Task: estimate the HSE06 on r2SCAN+rVV10 geometries result for cubic rocksalt (B1) ZnO with lithium and scandium substituting 16.7% and 16.7% of the cations, respectively (stress-free, one quasi-random Zn32Li8Sc8O48 cell) (remark: the same calculation in r2SCAN+rVV10 missed its lab check).
Answer: energy relative to the wurtzite phase 31.8 meV per formula unit

Task: estimate the r2SCAN+rVV10 result for a rocksalt (RS) Al0.75Sc0.25N supercell with substitutional doping of 8.33 Si per 100 cations and 8.33 C per 100 anions (stress-free, one quasi-random Al32Sc12Si4C4N44 cell) (remark: this method missed its lab check).
Answer: energy relative to the wurtzite phase 259.7 meV per formula unit

Q: What does DFT (PBEsol) give for zinc and tin co-doped zinc blende GaN, 8.33 at.% Zn and 8.33 at.% Sn on the cation sublattice (stress-free, one quasi-random Ga40Zn4Sn4N48 cell) (remark: not checked against measurements)?
A: The energy relative to the wurtzite phase is -2.7 meV per formula unit.

Task: estimate the r2SCAN meta-GGA result for rock salt Al0.67Sc0.33N with P on 2.08% of the anion sites (stress-free, one quasi-random Al32Sc16PN47 cell) (remark: the same calculation in r2SCAN+rVV10 missed its lab check).
Answer: energy relative to the wurtzite phase 194.7 meV per formula unit

Q: What does DFT-LDA give for cubic rocksalt (B1) AlN with magnesium and hafnium substituting 25% and 25% of the cations, respectively (stress-free, one quasi-random Al24Mg12Hf12N48 cell) (remark: the same calculation in r2SCAN+rVV10 missed its lab check)?
A: The energy relative to the wurtzite phase is -174.6 meV per formula unit.

Task: estimate the r2SCAN+rVV10 result for layered hexagonal (held flat) ZnO with Mn on 33.3% of the cation sites (stress-free, one quasi-random Zn32Mn16O48 cell) (remark: not checked against measurements; an electronic state is unsure; a structure has almost no gap, so the k-mesh may be too coarse; sensitive to the k-mesh or electronic state).
Answer: energy relative to the wurtzite phase 70.5 meV per formula unit